PtNiGeSi (space group Pmn21) / WC (remark: doubtful: it includes the strain energy of another functional's geometry) / heat of formation -0.50 eV per atom
GaAlBN3 (space group P3m1) / DFT-r2SCAN / calculated lowest direct band-gap energy E_dir 3.815 eV